Zr5Sb3O (space group P63/mcm) | DFT (r2SCAN) | formation energy per atom: -1.22 eV/atom
Hf4FeGa3 (space group #25) | DFT (r2SCAN) | formation energy per atom: -0.42 eV/atom
C13H10O3 (space group #2) | r2SCAN+rVV10 | formation energy per atom: -0.22 eV/atom
Sc2IrCuIn4 (space group #38) | DFT (r2SCAN) | formation energy per atom: -0.46 eV/atom